Computed values

Cd2 Hg1 Se3 (Cc, #9), interstitial hydrogen (H(i)) by DD-RSH-CAM → (0/+) charge transition level above the VBM 1.27 eV, (0/+) charge transition level below the CBM 0.00 eV
Bi1 O19 Ta7 (P-6c2, #188), antisite tantalum on the bismuth sublattice (Ta(Bi)), in the growth that favours it most by r2SCAN with HSE06 band edges → defect formation energy at the valence band maximum (q = +2) -3.59 eV, defect formation energy at the valence band maximum (q = +1) -0.06 eV, defect formation energy at the valence band maximum (q = 0) 4.29 eV
K2SnS6O21 (P-3), O vacancy, site 6g at 0.18 0.75 0.47, in the growth that favours it most by r2SCAN with HSE06 band edges (remark: further charges may be stable) → midgap formation energy 0.53 eV
(111) L12 TaCo3 surface (Pm-3m, #221), terminated by TaCo3 over TaCo3 by r2SCAN → mean tensile surface stress (τ11 + τ22)/2 2.3 N/m
(10-11) Cd2 Tm1 surface (P6/mmm, #191), terminated by Cd over Tm by r2SCAN → surface formation energy 0.99 J m⁻²
(0001) h-boron nitride surface (P63/mmc, #194), terminated by BN over BN, from the bulk band edges by HSE06 → electron affinity χ 1.74 eV; vs expt.: BN (cubic, F-43m): electron affinity -0.3 eV
(101) Se2 Te1 Zn3 surface (Cc, #9), terminated by Zn over ZnTeSe2, from the bulk band edges by r2SCAN+rVV10 → electron affinity χ 3.92 eV
hibonite (calcium hexaaluminate), (10-12) face, terminated by a half-occupied layer of Al over AlO by r2SCAN → surface formation energy 2.44 J m⁻²
(01-18) Cd1 Hg1 Te2 surface (R3m, #160), terminated by Cd1 Hg1 Te2 over Cd1 Hg1 Te2, from the bulk band edges by r2SCAN+rVV10 → electron affinity χ 5.02 eV
ZrO2, Ge migration by the vacancy mechanism, monoclinic, on Zr's site, paired with a vacancy of Zr, charge -4 by RPA+ on r2SCAN's orbitals (remark: this method missed its lab check) → ΔEm ([0 0 1] direction) 2.70 eV
(010) Cu1 La1 Zn2 surface (Cmcm, #63), terminated by La over 2 Zn by r2SCAN → surface formation energy 0.95 J m⁻²
paracostibite cobalt antimony sulfide, bromine incorporated on the sulfur sublattice (Br(S)) by r2SCAN with HSE06 band edges (remark: further charges may be stable) → (0/+) charge transition level above the VBM 0.99 eV, (0/+) charge transition level below the CBM 0.01 eV
R-Nb2O5 (C2/m), (311) surface, ending in half a plane of O over half a plane of Nb, half a plane of O and O, from the bulk band edges by r2SCAN → electron affinity χ 5.98 eV; vs expt.: Nb2O5 (phase not stated): electron affinity 4.25 eV
Al2 Ga3 P3 S3 (Pmm2, #25), interstitial hydrogen (H(i)), in the growth that favours it most by r2SCAN with HSE06 band edges → midgap formation energy 1.04 eV
bixbyite indium oxide (Ia-3, #206), molybdenum incorporated on the indium sublattice (Mo(In)) by HSE06 → defect magnetic moment μ in the q = +3 state 0 Bohr magnetons, defect magnetic moment μ in the q = +2 state 1 Bohr magnetons, defect magnetic moment μ in the q = +1 state 2 Bohr magnetons
Ba1 Ni1 O2 (Cmcm, #63), chlorine incorporated on the oxygen sublattice (Cl(O)) by DD-RSH-CAM → (0/+) charge transition level above the VBM 1.54 eV, (0/+) charge transition level below the CBM 3.03 eV
(110) Ag2 Cd1 S3 Si1 Te1 surface (Cm, #8), terminated by a half-occupied layer of Cd over S, from the bulk band edges by r2SCAN → electron affinity χ 4.52 eV
molybdenum sulfide selenide (P-6m2, #187), manganese incorporated on the molybdenum sublattice (Mn(Mo)), site 1d at 1/3 2/3 0.5 by r2SCAN+rVV10 with HSE06 band edges → FWHM at 300 K of the luminescence from electron capture by a centre of charge +1 0.18 eV
Au2 O10 Se3 (Cmc21, #36), chlorine incorporated on the oxygen sublattice (Cl(O)), site 4a at 0 0.29 0.81 by r2SCAN+rVV10 with HSE06 band edges → unpaired-electron count n_unp at a net charge of +1 0.00, unpaired-electron count n_unp at a net charge of 0 1, unpaired-electron count n_unp at a net charge of -1 0.00
(10-14) Al1 F6 Fe1 surface (R-3, #148), terminated by F over F and FeAlF2 by r2SCAN+U → surface formation energy 0.96 J m⁻²
norsethite barium magnesium carbonate (R-3c, #167), fluorine incorporated on the oxygen sublattice (F(O)) by r2SCAN with HSE06 band edges → (0/+) charge transition level above the VBM 3.27 eV, (0/+) charge transition level below the CBM 3.01 eV, (-/0) charge transition level above the VBM 3.46 eV, (-/0) charge transition level below the CBM 2.82 eV
(10-11) P3 Pd7 surface (R-3, #148), terminated by Pd over P by r2SCAN → work function Φ 4.75 eV
(100) Bi2 Pt1 Y5 surface (Pnma, #62), terminated by Y over Y and 2 Bi by r2SCAN+rVV10 → vertical relaxation of surface yttrium (negative towards the centre of the slab) -0.17 Å
Ag2 Ga1 In1 Se2 Te2 (C2, #5), tellurium vacancy defect (Vac(Te)), in the growth that favours it most by r2SCAN+rVV10 with HSE06 band edges (remark: further charges may be stable) → midgap formation energy 1.89 eV
Cu1 Rh1 Sr2 (R3m, #160) by r2SCAN+rVV10 → volume 30.6 Å^3/atom
sphalerite-type cadmium telluride, gallium incorporated on the cadmium sublattice adjacent to interstitial hydrogen (Ga(Cd)–H(i)) by HSE06 (remark: shallow levels aren't counted) → highest stable charge state 2 e, lower limit of the stable charge-state range 0 e
Cd2 Hg1 S3 (Cmc21, #36), indium incorporated on the cadmium sublattice (In(Cd)) by r2SCAN+rVV10 with HSE06 band edges → (0/+) charge transition level above the VBM 1.60 eV, (0/+) charge transition level below the CBM 0.01 eV
Pd2 Ta1 (Immm, #71), neutral palladium vacancy defect (Vac(Pd)), Pd-rich by r2SCAN → E_f 2.44 eV
Sr(Ru0.75Sb0.25)2O6 (P-31m, #162), random substitutional alloy by r2SCAN → mean Ru–O NN distance 1.95 Å, mean Sb–O NN distance 1.99 Å
praseodymium oxybromide (P4/nmm, #129), antisite bromine on the oxygen sublattice (Br(O)) by HSE06 (remark: further charges may be stable; 4f levels left out) → (0/+) charge transition level above the VBM 4.96 eV, (0/+) charge transition level below the CBM 0.57 eV
bixbyite scandium oxide, aluminum incorporated on the scandium sublattice adjacent to an oxygen vacancy defect (Al(Sc)–Vac(O)) by HSE06 (remark: at or just beyond a band edge in HSE06) → (2-/-) charge transition level above the VBM 5.71 eV, (2-/-) charge transition level below the CBM -0.01 eV
β-gallium oxide, chlorine–vacancy pair moving on the oxygen sublattice, q=+3 by RPA+ on HSE06's orbitals (remark: The guest and the vacancy have formal charges of one sign, so they may repel, and be kept together only by the definition; this method missed its lab check) → ΔEm ([0 1 0] direction) 1.95 eV